Calculated properties

We ran r2SCAN+rVV10 with PBEsol's Born charges and ε∞ on perovskite-phase BaTiO₃ with 1 indium and 1 tantalum co-substituted for titanium in every 8 formula units (most stable configuration found, fully relaxed cell, monoclinic Cm, pseudocubic a ≤ b ≤ c, monodomain, constant strain, T = 0 K) (remark: this method missed its lab check; seems to include a switch that may be irreversible; the cell is polar, so this may be a frozen ferroelectric's response) and found that its permittivity between fields of ±1 MV/cm (along b) is 120, its polarization induced by 1 MV/cm (along b, in the stiffer sense) is 4.43 μC/cm², its energy density stored at 1 MV/cm (along b, in the stiffer sense) is 2.08 J/cm³, its polarization induced by 1 MV/cm (along b, in the softer sense) is 16.60 μC/cm² and its energy density stored at 1 MV/cm (along b, in the softer sense) is 5.32 J/cm³.

We ran DFT-LDA on perovskite-phase CaTiO₃ with 2 indium substituted for titanium and 1 oxygen vacancy for every 8 formula units (lowest-energy config. found, stress = 0, SG P1, pseudocubic a ≤ b ≤ c, single domain, 0 K, const. strain) (remark: the same calculation in r2SCAN+rVV10 missed its lab check; the cell is polar, so this may be a frozen ferroelectric's response; r2SCAN+rVV10 overestimates undoped CaTiO3's permittivity) and found that its permittivity between fields of ±1 MV/cm (along a) is 67.0, its polarization induced by 1 MV/cm (along a, in the stiffer sense) is 4.68 μC/cm², its energy density stored at 1 MV/cm (along a, in the stiffer sense) is 2.18 J/cm³, its polarization induced by 1 MV/cm (along a, in the softer sense) is 7.01 μC/cm² and its energy density stored at 1 MV/cm (along a, in the softer sense) is 3.62 J/cm³.

We ran DFT-LDA on Zr-site-substituted SrZrO₃ in the perovskite structure (4 Sn per 8 f.u.) (single SQS realization, relaxed to zero stress then held at constant strain, P1̄ symmetry, a ≤ b ≤ c in the pseudocubic frame, monodomain state at 0 K) (remark: not checked against measurements) and found that its permittivity between fields of ±1 MV/cm (along a) is 23.0, its polarization induced by 1 MV/cm (along a) is 1.95 μC/cm² and its energy density stored at 1 MV/cm (along a) is 0.97 J/cm³.

We ran DFT-LDA on Bi–K co-substituted BaZrO₃ perovskite, 1 Bi + 1 K on Ba sites in a 8-f.u. cell (most favorable arrangement found, cell and ions relaxed, space group Pm, pseudo-cubic axes with a ≤ b ≤ c, monodomain fixed-strain response at 0 K) (remark: not checked against measurements; the cell is polar, so this may be a frozen ferroelectric's response) and found that its permittivity between fields of ±1 MV/cm (along a) is 41.7, its polarization induced by 1 MV/cm (along a) is 3.60 μC/cm² and its energy density stored at 1 MV/cm (along a) is 1.80 J/cm³.

We ran r2SCAN+rVV10 with PBEsol's Born charges and ε∞ on a (111) superlattice of perovskite CaTiO3 and CaZrO3 (1 and 1 cation planes in turn, stress-free, space group P21/c, pseudocubic axes a ≤ b ≤ c, single domain at 0 K and fixed strain) (remark: this method missed its lab check; r2SCAN+rVV10 overestimates undoped CaTiO3's permittivity) and found that its permittivity between fields of ±1 MV/cm (normal to the layers) is 54.1, its polarization induced by 1 MV/cm (normal to the layers) is 4.70 μC/cm² and its energy density stored at 1 MV/cm (normal to the layers) is 2.34 J/cm³.

We ran DFT-LDA on perovskite BaTiO3 with 1 Zn for Ba in 8 formula units (stress-free, space group P4mm, pseudocubic axes a ≤ b ≤ c, single domain at 0 K and fixed strain) (remark: the same calculation in r2SCAN+rVV10 missed its lab check; the cell is polar, so this may be a frozen ferroelectric's response) and found that its permittivity between fields of ±1 MV/cm (along b) is 113, its polarization induced by 1 MV/cm (along b) is 9.90 μC/cm² and its energy density stored at 1 MV/cm (along b) is 4.36 J/cm³.

When (Sr, Hf) co-substituted perovskite BaTiO₃ (4 Sr on Ba sites and 4 Hf on Ti sites per 8 formula units) (one quasi-random atomic arrangement, lattice vectors frozen at their stress-free values, symmetry P1, pseudo-cubic axes a, b, c from shortest to longest, one domain at 0 K) is calculated with GGA-PBEsol (remark: the same calculation in r2SCAN+rVV10 missed its lab check; the cell is polar, so this may be a frozen ferroelectric's response), the permittivity between fields of ±1 MV/cm (along b) is 66.2, the polarization induced by 1 MV/cm (along b, in the stiffer sense) is 5.45 μC/cm², the energy density stored at 1 MV/cm (along b, in the stiffer sense) is 2.62 J/cm³, the polarization induced by 1 MV/cm (along b, in the softer sense) is 6.09 μC/cm² and the energy density stored at 1 MV/cm (along b, in the softer sense) is 3.01 J/cm³.

We ran DFT-LDA on perovskite-phase BaZrO₃ with 1 calcium substituted for zirconium and 1 oxygen vacancy for every 8 formula units (most favorable arrangement found, cell and ions relaxed, space group Pm, pseudo-cubic axes with a ≤ b ≤ c, monodomain fixed-strain response at 0 K) (remark: not checked against measurements; the cell is polar, so this may be a frozen ferroelectric's response) and found that its permittivity between fields of ±1 MV/cm (along a) is 42.6, its polarization induced by 1 MV/cm (along a, in the stiffer sense) is 3.65 μC/cm², its energy density stored at 1 MV/cm (along a, in the stiffer sense) is 1.83 J/cm³, its polarization induced by 1 MV/cm (along a, in the softer sense) is 3.72 μC/cm² and its energy density stored at 1 MV/cm (along a, in the softer sense) is 1.86 J/cm³.

We ran DFT-LDA on rock-salt MgO with 4 Al for Mg and 2 Mg vacancies per 16 formula units (lowest-energy ordering found, stress-free, C2/m symmetry, pseudocubic a ≤ b ≤ c, single-domain clamped crystal at 0 K) (remark: not checked against measurements; r2SCAN+rVV10 misses the rise in permittivity seen in real (Be,Mg)O films) and found that its permittivity between fields of ±1 MV/cm (along a) is 22.3, its polarization induced by 1 MV/cm (along a) is 1.88 μC/cm² and its energy density stored at 1 MV/cm (along a) is 0.94 J/cm³.

We ran DFT-LDA on Ga-doped SrZrO₃ perovskite with 1 Ga on Zr sites and 1 interstitial hydrogen per 8 f.u. (lowest-energy config. found, stress = 0, SG P1, pseudocubic a ≤ b ≤ c, single domain, 0 K, const. strain) (remark: not checked against measurements; the cell is polar, so this may be a frozen ferroelectric's response) and found that its permittivity between fields of ±1 MV/cm (along c) is 35.1, its polarization induced by 1 MV/cm (along c, in the stiffer sense) is 3.00 μC/cm², its energy density stored at 1 MV/cm (along c, in the stiffer sense) is 1.50 J/cm³, its polarization induced by 1 MV/cm (along c, in the softer sense) is 3.04 μC/cm² and its energy density stored at 1 MV/cm (along c, in the softer sense) is 1.53 J/cm³.

When perovskite BaZrO3 with 1 Ce for Zr in 8 formula units (stress-free, space group R-3, pseudocubic axes a ≤ b ≤ c, single domain at 0 K and fixed strain) is calculated with DFT-LDA (remark: not checked against measurements), the permittivity between fields of ±1 MV/cm (along c) is 50.3, the polarization induced by 1 MV/cm (along c) is 4.37 μC/cm² and the energy density stored at 1 MV/cm (along c) is 2.18 J/cm³.

We ran DFT-LDA on rock-salt MgO with 1 Cd for Mg in 16 formula units (stress-free, space group Im-3m, pseudocubic axes a ≤ b ≤ c, single domain at 0 K and fixed strain) (remark: not checked against measurements; r2SCAN+rVV10 misses the rise in permittivity seen in real (Be,Mg)O films) and found that its permittivity between fields of ±1 MV/cm (along c) is 10.5, its polarization induced by 1 MV/cm (along c) is 0.84 μC/cm² and its energy density stored at 1 MV/cm (along c) is 0.42 J/cm³.